Calculated properties

Q: What does PBEsol+U+SOC give for VInSbF6 in P3 (-1% biaxial strain in the (0001) plane)?
A: The largest spin moment on one atom is 2.721 μB and the largest orbital moment on one atom, in size is 0.046 μB.

Task: estimate the r²SCAN+rVV10 result for Bi2 Ti3 in R-3m.
Answer: volume 21.0 Å³ per atom

Q: What does PBEsol+SOC give for Ba1 Co1 O6 Si1 in P312 (on the lattice of BaIrSiO6)?
A: The computed band gap is 0.00 eV.

Task: estimate the hybrid DFT (HSE06) result for Ag1 Ba1 Sb1 in P-6m2.
Answer: computed band gap 0.39 eV